First-principles data

compound  space group  functional  V/N [Å^3/atom]
B3ClN4SSr3  No. 36  r2SCAN+rVV10  17.5